IrAl3 intermetallic (#194), (0001) surface plane, thickness t = 11.6 Å | r²SCAN+rVV10 (remark: doubtful: it includes the strain energy of another functional's geometry) | surface energy: 1.72 J/m²
Au2SnBi intermetallic (#187), (11-20) surface plane, thickness t = 4.5 Å | BLYP (remark: doubtful: it includes the strain energy of another functional's geometry) | surface energy: 0.21 J/m²
Cs2PaF7 (C2/c), (001) surface, 3.5 Å film | r²SCAN+SOC (remark: doubtful: it includes the strain energy of another functional's geometry) | surface energy: 0.19 J/m²
Y2Cr2C3 (C2/m), (010) surface, 5.0 Å film | MACE-MPA-0 (machine-learned potential) | surface energy: 2.03 J/m²